Simulation summary

According to r2SCAN with HSE06 band edges, the point defect Li_Ca in Ca3SeS2 [P-3m1, no. 164] (crystallographic site 2d, x/a = 1/3, y/b = 2/3, z/c = 0.33) (remark: further charges may be stable) has a structural relaxation energy after a defect of charge 0 captures an electron of 0.45 eV, an average phonon energy for electron capture in charge state 0 of 30 meV, a lower bound on the electron–phonon coupling strength (Huang–Rhys S) for electron capture at defect charge 0 of 15.2, a classical barrier for nonradiative electron capture in the 0 charge state of 2.30 eV, an Eem (radiative e⁻ capture, initial charge 0) of 2.03 eV and an emission FWHM at 300 K for electron capture in charge state 0 of 0.38 eV.
According to r2SCAN with HSE06 band edges, the point defect In_Ti in indium titanate [Pnma, no. 62] has a structural relaxation energy after a defect of charge 0 captures an electron of 1.02 eV.